Calculated properties

| Compound | Case | Theory | Remark | Result |
|---|---|---|---|---|
| cobalt cluster containing 3 atoms, supported on titanium(0001) | energetically preferred flat adsorption geometry | DFT (PBEsol) | includes a change of the slab's own moment; the program warned about an electronic state; the slab's magnetism may be an artefact; its magnetic state differs between methods | closest Co···Co contact within the cluster 2.51 angstrom; distance to the nearest surface Ti atom 2.18 angstrom; net Hirshfeld spin moment of the cluster 0.0 μB; adhesion energy relative to the free cluster frozen in its supported geometry (positive = bound) 13.05 eV |
| 2-atom Co cluster on the bare (001) surface of tetragonal, β-Mo<sub>2</sub>N-type W<sub>2</sub>N | lowest-energy configuration found, surface reaction allowed | DFT (PBEsol) | it reacts with the surface, and a lower structure may well be missing; the surface is metastable, as it has a lower form | closest Co···Co contact within the cluster 2.42 angstrom; distance to the nearest surface N atom 1.81 angstrom; Q<sub>Bader</sub> of the cluster -0.71 e; net Hirshfeld spin moment of the cluster 0.0 μB; adhesion energy relative to the free cluster frozen in its supported geometry (positive = bound) 9.48 eV |
| adsorbed cobalt cluster of 6 atoms on clean monoclinic HfO<sub>2</sub>(-111) | energetically preferred flat adsorption geometry | r2SCAN+rVV10 | the flat form isn't level | closest Co···Co contact within the cluster 2.22 angstrom; distance to the nearest surface O atom 1.90 angstrom; Q<sub>Bader</sub> of the cluster 0.58 e; net Hirshfeld spin moment of the cluster 12.0 μB; adhesion energy relative to the free cluster frozen in its supported geometry (positive = bound) 7.54 eV |
| Co_6 cluster on the clean TiN(100) surface | energetically best mounded or standing shape | r2SCAN+rVV10 | - | closest Co···Co contact within the cluster 2.25 angstrom; distance to the nearest surface N atom 1.87 angstrom; Q<sub>Bader</sub> of the cluster -0.28 e; net Hirshfeld spin moment of the cluster 11.2 μB; adhesion energy relative to the free cluster frozen in its supported geometry (positive = bound) 8.22 eV |
| a 4-atom Co cluster on monolayer 1T-HfS2 | lowest flat-lying form | r2SCAN+rVV10 | the flat form isn't level | closest Co···Co contact within the cluster 2.30 angstrom; distance to the nearest surface S atom 2.14 angstrom; Q<sub>Bader</sub> of the cluster 0.74 e; net Hirshfeld spin moment of the cluster 4.7 μB; adhesion energy relative to the free cluster frozen in its supported geometry (positive = bound) 8.24 eV |
| cobalt cluster containing 3 atoms, supported on copper(100) | energetically preferred flat adsorption geometry | r2SCAN+rVV10 | - | closest Co···Co contact within the cluster 2.39 angstrom; distance to the nearest surface Cu atom 2.36 angstrom; Q<sub>Bader</sub> of the cluster 0.32 e; net Hirshfeld spin moment of the cluster 6.3 μB; adhesion energy relative to the free cluster frozen in its supported geometry (positive = bound) 7.60 eV |
| cluster of 3 Co atoms on adsorbate-free Ge(100) in the p(2×2) buckled-dimer reconstruction | lowest-energy configuration found, surface reaction allowed | r2SCAN+rVV10 | may include a change of the surface itself; an atom lies within the surface; it reacts with the surface, and a lower structure may well be missing | closest Co···Co contact within the cluster 2.56 angstrom; distance to the nearest surface Ge atom 2.17 angstrom; Q<sub>Bader</sub> of the cluster -0.44 e; net Hirshfeld spin moment of the cluster 1.0 μB; adhesion energy relative to the free cluster frozen in its supported geometry (positive = bound) 8.65 eV |
| cobalt cluster containing 3 atoms, supported on tantalum(110) | energetically preferred flat adsorption geometry | r2SCAN+rVV10 | - | closest Co···Co contact within the cluster 2.51 angstrom; distance to the nearest surface Ta atom 2.45 angstrom; Q<sub>Bader</sub> of the cluster -1.40 e; net Hirshfeld spin moment of the cluster 5.0 μB; adhesion energy relative to the free cluster frozen in its supported geometry (positive = bound) 10.60 eV |